DFT results

Mobile holes (h⁺) in ScYBa<sub>3</sub>S<sub>6</sub> (space group R-3c) was studied in r2SCAN + spin-orbit coupling, where its absolute Seebeck coefficient S(T = 600 K) at doping level N = 1e+18 cm⁻³ equals 775 μV/K, its absolute Seebeck coefficient S(T = 600 K) at doping level N = 1e+19 cm⁻³ equals 576 μV/K, its absolute Seebeck coefficient S(T = 600 K) at doping level N = 1e+20 cm⁻³ equals 380 μV/K and its absolute Seebeck coefficient S(T = 600 K) at doping level N = 1e+21 cm⁻³ equals 192 μV/K.
Within HSE06 + spin-orbit coupling, conduction electrons in SrC<sub>2</sub>O<sub>2</sub>N<sub>2</sub> (space group R3c) is found to have an absolute Seebeck coefficient S(T = 600 K) at doping level N = 1e+18 cm⁻³ of -758 μV/K, an absolute Seebeck coefficient S(T = 600 K) at doping level N = 1e+19 cm⁻³ of -560 μV/K, an absolute Seebeck coefficient S(T = 600 K) at doping level N = 1e+20 cm⁻³ of -361 μV/K and an absolute Seebeck coefficient S(T = 600 K) at doping level N = 1e+21 cm⁻³ of -160 μV/K.
Within r2SCAN + spin-orbit coupling, conduction electrons in SnBi<sub>2</sub>CaO<sub>6</sub> (space group R3) is found to have an absolute Seebeck coefficient S(T = 600 K) at doping level N = 1e+18 cm⁻³ of -692 μV/K, an absolute Seebeck coefficient S(T = 600 K) at doping level N = 1e+19 cm⁻³ of -494 μV/K, an absolute Seebeck coefficient S(T = 600 K) at doping level N = 1e+20 cm⁻³ of -297 μV/K and an absolute Seebeck coefficient S(T = 600 K) at doping level N = 1e+21 cm⁻³ of -115 μV/K.
Within HSE06 + spin-orbit coupling, mobile holes (h⁺) in Sr<sub>3</sub>P<sub>14</sub> (space group P2<sub>1</sub>/c) is found to have an absolute Seebeck coefficient S(T = 600 K) at doping level N = 1e+18 cm⁻³ of 753 μV/K, an absolute Seebeck coefficient S(T = 600 K) at doping level N = 1e+19 cm⁻³ of 555 μV/K, an absolute Seebeck coefficient S(T = 600 K) at doping level N = 1e+20 cm⁻³ of 357 μV/K and an absolute Seebeck coefficient S(T = 600 K) at doping level N = 1e+21 cm⁻³ of 163 μV/K.